Simulation summary

elementary step MoOCl4* → MoOCl3* + Cl* on B-covered Mo(321) with 16.2 preadsorbed B atoms per nm², 1.11 nm² cell by optB88-vdW//rev-vdW-DF2 (remark: the same calculation in rev-vdW-DF2 missed its lab check on clean surfaces' barriers; the search may have missed a lower arrangement of the layer) → apparent activation energy relative to the gas-phase reactant -3.85 eV, transition-state destabilization relative to the clean surface, both energies referenced to the gas (positive = less stable) 2.86 eV
the reaction CH3CH2OH* → CH3CHOH* + H* on Rh(111) precovered with 1.9 (EtCp) per nm², 1.57 nm² cell by optB88-vdW//rev-vdW-DF2 (remark: the same calculation in rev-vdW-DF2 missed its lab check on clean surfaces' barriers; any barrier to entering the layer is left out) → apparent activation energy relative to the gas-phase reactant 0.09 eV